Simulation summary

According to r²SCAN+rVV10, alpha-N2O4 has a density of 2.10 g/cm³, an E_hull (compound itself excluded from the hull) of -66 meV/atom and a cohesive energy per atom of 3.70 eV atom⁻¹. In the lab, it shows a density of 1.979 g/cm³ (solid, 78 K). According to r²SCAN, Sr5Pd4S [P-4m2] has a density of 5.38 g/cm³, an E_hull (compound itself excluded from the hull) of 40 meV/atom, a cohesive energy per atom of 3.77 eV atom⁻¹ and a DOS(EF) of 0.26 per eV per atom. At the r²SCAN level, K2NiF6 [Fm-3m] shows a density of 3.22 g/cm³, an E_hull (compound itself excluded from the hull) of -76 meV/atom and a cohesive energy per atom of 3.76 eV atom⁻¹. According to PBEsol, TmGaAl [P-6m2] has a density of 7.70 g/cm³ and a DOS(EF) of 0.36 per eV per atom. According to r²SCAN+U, FeCrF6 [R-3] has a density of 3.82 g/cm³ and an E_hull (compound itself excluded from the hull) of 3 meV/atom. At the PBEsol level, Mg12Se2S21 [P3] shows a density of 2.80 g/cm³ and an E_hull (compound itself excluded from the hull) of 49 meV/atom. At the PBEsol level, HfZnGa2 [P4/mmm] shows a density of 10.00 g/cm³ and a DOS(EF) of 0.26 per eV per atom. At the r²SCAN level, Rb7Pb7O9(BO3) [R3] shows a density of 5.80 g/cm³, an E_hull (compound itself excluded from the hull) of 45 meV/atom and a cohesive energy per atom of 3.91 eV atom⁻¹.